- rhombohedral As₂Cs₃Li₃ [R3̄m]: r2SCAN meta-GGA magnetic moment 0.00 μB per atom
- tetragonal BaLi₄SrTe₄ [P4/mmm]: HSEsol magnetic moment 0.00 μB per atom
- ScNbVB6 [P-6m2]: r2SCAN meta-GGA magnetic moment 0.00 μB per atom
- orthorhombic CeLa₂O₅ [Pbam]: r2SCAN meta-GGA magnetic moment 0.00 μB per atom
- tetragonal Co₄CuS₄ [P4̄2m]: r2SCAN meta-GGA magnetic moment 0.55 μB per atom
- Cs2S [Pbca]: r2SCAN meta-GGA magnetic moment 0.00 μB per atom
- triclinic CaDyO₆V₂ [P1]: r²SCAN+U (remark: 4f moments left out) magnetic moment 0.30 μB per atom
- Heusler GeMnRh₂: DFT (PBE) magnetic moment 1.19 μB per atom; vs measured: saturation moment per atom = 1.07 μB (L21, spontaneous magnetisation at 4.2 or 5 K)
- hexagonal FHOSr [P6₃mc]: r²SCAN+rVV10 magnetic moment 0.00 μB per atom
- rhombohedral Cl₃Po₆Rh [R3̄c]: r²SCAN+rVV10 magnetic moment 0.00 μB per atom
- CoRuP [P4/nmm]: r²SCAN+rVV10 magnetic moment 0.61 μB per atom
- orthorhombic CoLi₂Se₂ [Pmma]: r2SCAN meta-GGA magnetic moment 0.00 μB per atom
- tetragonal Ga₂Pd₂Y [I4/mmm]: r2SCAN meta-GGA magnetic moment 0.00 μB per atom
- hexagonal InSnSr [P6₃/mmc]: r2SCAN meta-GGA magnetic moment 0.00 μB per atom
- cubic CaCu₃Mn₄O₁₂ [Im3̄]: PBE+U magnetic moment 0.75 μB per atom
- monoclinic F₂FeO₄Rb₂S [P2₁]: r²SCAN+U magnetic moment 0.00 μB per atom
- hexagonal LiNSn [P6₃mc]: optB86b-vdW magnetic moment 0.00 μB per atom
- trigonal La₂O₂Se [P3̄m1]: DFT (PBE) magnetic moment 0.00 μB per atom
- trigonal MnNiSb₂ [P3̄m1]: r²SCAN+rVV10 magnetic moment 0.00 μB per atom
- hexagonal CoRb₃S₃ [P6₃/m]: r2SCAN meta-GGA (remark: the magnetic order is undecided) magnetic moment 0.57 μB per atom
- Fe3VO6 [Pc]: r²SCAN+U magnetic moment 0.00 μB per atom
- hexagonal CuErGe [P6₃mc]: DFT (PBE) (remark: 4f moments left out) magnetic moment 0.00 μB per atom
- cubic Fe₂RhV [F4̄3m]: r2SCAN meta-GGA magnetic moment 1.22 μB per atom
- cubic Cl₆SeTl₂ [Fm3̄m]: r²SCAN+rVV10 magnetic moment 0.00 μB per atom